Calculated properties

crystal & space group & theory & result \\
\hline
LaPdGe$_{2}$Si & I4mm, #107 & optB88-vdW & formation energy -0.60 eV per atom \\
K2Na2SSe & P4mm & vdW-DF-cx & calculated band gap 2.29 eV \\
Cd$_{2}$Zn$_{2}$S$_{3}$Te & R3m, #160 & MACE-MPA-0 (machine-learned potential) & lowest optical-branch frequency at the BZ center (negative for an imaginary mode) 26.82 cm-1 \\
InAl$_{3}$SbAs$_{3}$ & P3m1, #156 & DFT-PBEsol & compression modulus 62 GPa \\